According to TM, monoclinic Zr₂NbC₂ [#15] (with the lattice vectors of Ta₂NbC₂) has a calculated band gap of 0.00 eV.